DFT results

Crystal & Symmetry & Case & Theory & Result \\
\hline
Ruddlesden-Popper Ca$_{3}$Ti$_{2}$O$_{7}$ & - & (110)-oriented surface, against: water & r2SCAN+rVV10 & E$_{vac}$ − E$_{VBM}$ (semilocal DFT) 6.18 eV; electron affinity χ from a semilocal functional 3.28 eV \\
A15 V$_{3}$Ni & - & - & r²SCAN & density 7.03 g/cm^3; decomposition energy (negative if stable) -41 meV/atom; cohesive energy E$_{c}$ 4.84 eV/atom; DOS at E$_{F}$ 0.96 per eV per atom \\
ScGa & Pm-3m & - & r²SCAN & magnetic moment 0.0 μ_B/atom \\
TiRh4Be3 & P4/mmm & (100) surface & r²SCAN & E$_{surf}$ 2.5 J m⁻² \\